formula & space group & functional & ΔEf [eV/atom] \\
\hline
NpCaCsCl6 & P-31c & r2SCAN+rVV10 & -2.53 \\
BiCo3La6 & P2_1/m & r2SCAN & -0.19 \\
(NH4)2FeF5·H2O & Pbcn & r2SCAN+U+rVV10 & -1.35 \\
SrPtGa6 & P4/mmm & r2SCAN & -0.55 \\
Rb2Al2O9As2 & P-1 & r2SCAN & -2.23 \\
Cu3O4 & Ibam & r2SCAN & -0.59 \\
MnThBr & P-3m1 & r2SCAN+rVV10 & -0.82 \\
ScCu12 & I4/mmm & r2SCAN & -0.04 \\
AgIr2Y2 & Immm & r2SCAN & -0.68 \\
Sn5Sc6 & Ibam & r2SCAN & -0.73 \\
PdUSb2 & P4/nmm & r2SCAN & -0.65 \\
bismuth metaphosphate & P2_1/c & r2SCAN & -2.17 \\
C14H19NO3 & P2_1 & r2SCAN+rVV10 & -0.25 \\
Pt3Ru4Ni2 & C2/m & r2SCAN & 0.03 \\
AuPd5Zr6 & C2/m & r2SCAN & -0.59 \\
Ag5Pt2La4 & P2/m & r2SCAN & -0.57 \\
Ca2LaCu4Si4 & Immm & r2SCAN & -0.50 \\
MgYbSi & Pnma & r2SCAN & -0.53 \\
CoK3Br5 & I4/mcm & r2SCAN+U+rVV10 & -1.55 \\
ZrCu4Se4 & I-42m & r2SCAN & -0.59 \\
Am5LiSe8 & I-4 & r2SCAN & -1.76 \\
WScBa2O6 & C2/m & r2SCAN+U & -3.11 \\
AuPt2Mg3GdLa2 & Amm2 & r2SCAN & -0.87 \\
Ca2Sr3Si2N6 & C2/c & r2SCAN & -1.29 \\